Simulation summary

According to r2SCAN+rVV10, the band of the antisymmetric N-H stretch of weakly hydrogen-bonded NH2 bonded to Si (2 modes per cell) at the reacting site before the step N-H* + SiMe3Cl → N-SiMe3* + HCl on β-Si3N4(0001) with 6.0 NH2 and 6.0 NH per nm² (1.5 nm² cell) has a mean bond distance of the stretching bonds of 1.011 Å, a Cartesian interatomic force constant along the bond of 41.8 eV/Å² and a hydrogen-bonded H···N separation of 2.24 Å.
At the PBEsol level, the band of the Si-O stretch of OH bonded to Si (mixed with the bend of OH bonded to Si; motion of the slab's own bonds; 4 modes per cell) at the reacting site before the step O-H* + RuCp2 → O-Ru(C5H5)* + CpH on (101) surface of α-cristobalite SiO₂ with 4.9 Q³ silanols/nm² (supercell cross-section 1.6 nm²) shows a mean bond distance of the stretching bonds of 1.641 Å.
At the rev-vdW-DF2 level, the band of the antisymmetric C-H stretch of CH3 bonded to N (one mode per cell) at the reacting site after the step Si-H* + Hf(NEtMe)4 → Si-NEtMe* + HfH(NEtMe)3 on Si(100)-(2×1), with one H on each dimer atom (1.2 nm² cell) (remark: the product may have lower forms) shows a mean bond distance of the stretching bonds of 1.102 Å.